First-principles data

Formula  Symmetry  System  Method  Atomic volume [Å³ per atom]
Sr2LuBiO6  C2/m  +0.8% biaxial strain in the (010) plane  HSE06  15